Calculated properties

- bixbyite In2O3 (Ia-3), Al on In's site next to Mo on In's site, charge +2, spin 1/2, on the In site with 6 O at a mean 2.18 Å and the In site with 6 O at a mean 2.19 Å, about C1 symmetry, nucleus: In with 6 O at 2.15 to 2.42 Å, 3.43 Å from the atom with the most spin: HSE06 hybrid DFT (remark: rough, as it's sensitive to the k-mesh; the isotropic part lacks core polarization) smallest-magnitude principal component of the indium-115 hyperfine interaction 44.5 MHz, indium-115 hyperfine tensor eigenvalue with the second-largest absolute value 44.6 MHz, ¹¹⁵In hyperfine A-tensor eigenvalue with the largest absolute value 47.3 MHz
- In1 P1, In-on-P antisite defect, charge +3, spin 1/2, about Cs symmetry, nucleus: In with 3 In at 2.87 to 3.06 Å and 2 P at 3.00 to 3.30 Å, part of the defect and with the most spin: HSE06 hybrid DFT (remark: this charge is never the stable one; the isotropic part lacks core polarization) smallest-magnitude principal component of the indium-115 hyperfine interaction -162 MHz, indium-115 hyperfine tensor eigenvalue with the second-largest absolute value -582 MHz, ¹¹⁵In hyperfine A-tensor eigenvalue with the largest absolute value -612 MHz